## aqueous reaction of H3PO4 with Si(OH)3–NHSiF3 (a molecular model of silicon nitride) to cleave the Si–N linkage, with 3 extra explicit water molecules and 1 M etchant, via an associative route other than the lowest route identified
ωB97M-V/SMD//B3LYP-D4 results
remark: this method missed its lab check; ωB97M-V's Si-N barriers are far below those from measured etch rates
Gibbs free energy of activation ΔG‡ at 25 °C for the greatest climb from the reactants or any previously reached minimum: 71.0 kJ/mol

## dissociation of SiCl3I⁻ into SiCl2I⁻ and Cl in the gas phase
ωB97M-V//ωB97X-D3(BJ) results
remark: not checked against measurements
energy of dissociation at 0 K: 2.62 eV